Simulation summary

r²SCAN run on Y4AsS3 in I4/mmm finished: main component Vzz of the EFG tensor at As = -0.26 ×10²¹ V/m², EFG asymmetry parameter η at the As site = 0.00, unsigned quadrupole coupling constant (QCC) of As = 1.95 MHz, highest As NQR frequency = 0.973 MHz
r²SCAN run on Al7Ru5Zr6 in P6_3/mcm finished: main component Vzz of the EFG tensor at Zr = 3.69 ×10²¹ V/m², EFG asymmetry parameter η at the Zr site = 0.47, unsigned quadrupole coupling constant (QCC) of Zr = 15.7 MHz, highest Zr NQR frequency = 4.53 MHz
r²SCAN+rVV10 run on CsNH4O in C2/m finished: main component Vzz of the EFG tensor at Cs = 3.34 ×10²¹ V/m², EFG asymmetry parameter η at the Cs site = 0.08, unsigned quadrupole coupling constant (QCC) of Cs = 0.277 MHz, highest Cs NQR frequency = 0.059 MHz, main component Vzz of the EFG tensor at O = 13.4 ×10²¹ V/m², EFG asymmetry parameter η at the O site = 0.05
r²SCAN+rVV10 run on AgSeO3 in P-1 finished: main component Vzz of the EFG tensor at Ag = 9.39 ×10²¹ V/m², EFG asymmetry parameter η at the Ag site = 0.72, main component Vzz of the EFG tensor at Se = -35.1 ×10²¹ V/m², EFG asymmetry parameter η at the Se site = 0.17
r²SCAN+rVV10 run on NpHgPbBr6 in P-31c finished: main component Vzz of the EFG tensor at Pb = 1.54 ×10²¹ V/m², EFG asymmetry parameter η at the Pb site = 0.00, main component Vzz of the EFG tensor at Hg = 0.00 ×10²¹ V/m², main component Vzz of the EFG tensor at Br = -11.4 ×10²¹ V/m², EFG asymmetry parameter η at the Br site = 0.46, unsigned quadrupole coupling constant (QCC) of Br = 85.3 MHz
r²SCAN run on Zn2Ni in Pnma finished: main component Vzz of the EFG tensor at Ni = -1.82 ×10²¹ V/m², EFG asymmetry parameter η at the Ni site = 0.21, unsigned quadrupole coupling constant (QCC) of Ni = 7.15 MHz, highest Ni NQR frequency = 3.60 MHz
r²SCAN run on Zn6Cu2Rh in C2/m finished: main component Vzz of the EFG tensor at Rh = 3.31 ×10²¹ V/m², EFG asymmetry parameter η at the Rh site = 0.23, main component Vzz of the EFG tensor at Cu = 2.31 ×10²¹ V/m², EFG asymmetry parameter η at the Cu site = 0.05, unsigned quadrupole coupling constant (QCC) of Cu = 12.3 MHz, highest Cu NQR frequency = 6.14 MHz
r²SCAN+rVV10 run on MgNaSbSe3 in P2_1/m finished: main component Vzz of the EFG tensor at Na = -0.41 ×10²¹ V/m², EFG asymmetry parameter η at the Na site = 0.42, unsigned quadrupole coupling constant (QCC) of Na = 1.03 MHz, highest Na NQR frequency = 0.528 MHz, main component Vzz of the EFG tensor at Mg = 0.60 ×10²¹ V/m², EFG asymmetry parameter η at the Mg site = 0.35
r²SCAN run on Zn2Y2Si3 in Cmcm finished: main component Vzz of the EFG tensor at Zn = 2.36 ×10²¹ V/m², EFG asymmetry parameter η at the Zn site = 0.38, unsigned quadrupole coupling constant (QCC) of Zn = 6.96 MHz, highest Zn NQR frequency = 2.03 MHz
r²SCAN+rVV10 run on palladium(II) fluorosulfate (PdS2O6F2) in P-3 finished: main component Vzz of the EFG tensor at S = 7.92 ×10²¹ V/m², EFG asymmetry parameter η at the S site = 0.00, unsigned quadrupole coupling constant (QCC) of S = 13.3 MHz, highest S NQR frequency = 6.64 MHz, main component Vzz of the EFG tensor at O = 13.5 ×10²¹ V/m², EFG asymmetry parameter η at the O site = 0.23
r²SCAN+rVV10 run on TaTl3Se3S in R3m finished: main component Vzz of the EFG tensor at Se = -4.81 ×10²¹ V/m², EFG asymmetry parameter η at the Se site = 0.29, main component Vzz of the EFG tensor at S = -3.06 ×10²¹ V/m², EFG asymmetry parameter η at the S site = 0.00, unsigned quadrupole coupling constant (QCC) of S = 5.13 MHz, highest S NQR frequency = 2.56 MHz
r²SCAN run on Bi2GdO4Br in P4/mmm finished: main component Vzz of the EFG tensor at Br = 3.11 ×10²¹ V/m², EFG asymmetry parameter η at the Br site = 0.00, unsigned quadrupole coupling constant (QCC) of Br = 23.2 MHz, highest Br NQR frequency = 11.6 MHz
r²SCAN+rVV10 run on SnPuCl5 in P2_1/m finished: main component Vzz of the EFG tensor at Sn = 5.53 ×10²¹ V/m², EFG asymmetry parameter η at the Sn site = 0.91
r²SCAN+rVV10 run on SnGeTe2 in R3m finished: main component Vzz of the EFG tensor at Sn = -6.50 ×10²¹ V/m², EFG asymmetry parameter η at the Sn site = 0.00, main component Vzz of the EFG tensor at Ge = -1.88 ×10²¹ V/m², EFG asymmetry parameter η at the Ge site = 0.00, unsigned quadrupole coupling constant (QCC) of Ge = 8.92 MHz, highest Ge NQR frequency = 1.49 MHz
r²SCAN+rVV10 run on ZnCeKTe3 in Cmcm finished: main component Vzz of the EFG tensor at K = -0.44 ×10²¹ V/m², EFG asymmetry parameter η at the K site = 0.24, unsigned quadrupole coupling constant (QCC) of K = 0.639 MHz, highest K NQR frequency = 0.323 MHz, main component Vzz of the EFG tensor at Zn = -3.26 ×10²¹ V/m², EFG asymmetry parameter η at the Zn site = 0.42
r²SCAN run on Al2K2Sb2O7 in P-3m1 finished: main component Vzz of the EFG tensor at K = 0.94 ×10²¹ V/m², EFG asymmetry parameter η at the K site = 0.00, unsigned quadrupole coupling constant (QCC) of K = 1.37 MHz, highest K NQR frequency = 0.685 MHz, main component Vzz of the EFG tensor at Al = -0.57 ×10²¹ V/m², EFG asymmetry parameter η at the Al site = 0.00